Crystal  Symmetry  System  Method  Remark  Result
copper peroxide  Cmcm, orthorhombic  -  DFT (PBEsol)  -  density of states N(E) averaged over approximately EF ± 0.2 eV 0.957 states/eV per atom
Al3Nb3C4  P-3m1  at 5 GPa  DFT (PBE)  -  density of states N(E) averaged over approximately EF ± 0.2 eV 0.653 states/eV per atom
NbSe2Te2Zr  P2/m, monoclinic  -  DFT (PBE)  -  density of states N(E) averaged over approximately EF ± 0.2 eV 0.572 states/eV per atom
CsCl-type ruthenium monosilicide  -  at p = 4.5 GPa  r2SCAN meta-GGA  -  density of states N(E) averaged over approximately EF ± 0.2 eV 0.107 states/eV per atom; enthalpy with the P213 phase taken as zero -7.07 meV/atom
D0a AlCu3  -  -1% equibiaxial strain in (001)  r2SCAN meta-GGA  -  density of states N(E) averaged over approximately EF ± 0.2 eV 0.301 states/eV per atom; E_strain 2.048 meV/atom; mean biaxial stress (tension positive) -2.621 GPa
NaCl-type zirconium monoboride  Fm-3m, cubic  lattice fixed to that of ZrC  DFT (PBE)  -  density of states N(E) averaged over approximately EF ± 0.2 eV 0.528 states/eV per atom; mean Fermi speed 6.836 10⁵ m/s; Voigt–Reuss–Hill shear modulus 106.2 GPa; Hill Young's modulus EH 279.2 GPa; C11 550.4 GPa; C12 100.1 GPa
L12 NiAu3  Pm-3m  -1.5% uniaxial strain along [110]  DFT (PBEsol)  doubtful  density of states N(E) averaged over approximately EF ± 0.2 eV 0.637 states/eV per atom; mean Fermi speed 4.901 10⁵ m/s
B2 MoTa  -  applied [001]–[110] shear of +5.4%  rSCAN  -  density of states N(E) averaged over approximately EF ± 0.2 eV 0.598 states/eV per atom; mean Fermi speed 7.806 10⁵ m/s; shear stress component 3.566 GPa
Ag5CuSn2  Pmm2, orthorhombic  uniaxial strain ε = +3% along [100]  PBE+D3(BJ)  -  density of states N(E) averaged over approximately EF ± 0.2 eV 0.283 states/eV per atom
Co2Mo  Fd-3m, cubic  lattice fixed to that of TaCo2  DFT (PBE)  doubtful  density of states N(E) averaged over approximately EF ± 0.2 eV 1.478 states/eV per atom; DOS spin polarization near EF -19.12 %; maximum atom-resolved spin moment 1.451 μB
InSrN  P42/mmc  on the lattice of LiSrN  TPSS  -  density of states N(E) averaged over approximately EF ± 0.2 eV 0.426 states/eV per atom
Co2Ru  I4/mcm, tetragonal  -  DFT (PBEsol)  -  density of states N(E) averaged over approximately EF ± 0.2 eV 1.264 states/eV per atom; DOS spin polarization near EF -15.68 %; maximum atom-resolved spin moment 1.435 μB
IrNiPt2Si2  R-3m, rhombohedral  -  AM05  -  density of states N(E) averaged over approximately EF ± 0.2 eV 0.608 states/eV per atom
CaNi2P2  I4/mmm, tetragonal  uniaxial strain ε = +2.4% along [001]  DFT (PBE)  -  density of states N(E) averaged over approximately EF ± 0.2 eV 0.456 states/eV per atom; E_strain 4.191 meV/atom; uniaxial stress (+ tensile, − compressive) 3.700 GPa
PdRuSi  Amm2, orthorhombic  -  DFT (PBE)  -  density of states N(E) averaged over approximately EF ± 0.2 eV 0.570 states/eV per atom
FeMg2O6  -  free-standing 2D crystal  DFT (PBEsol)  doubtful: the run may have ended in a false, metastable or unconverged electronic or spin state  density of states N(E) averaged over approximately EF ± 0.2 eV 1.415 states/eV per atom; DOS spin polarization near EF -3.51 %; maximum atom-resolved spin moment 2.244 μB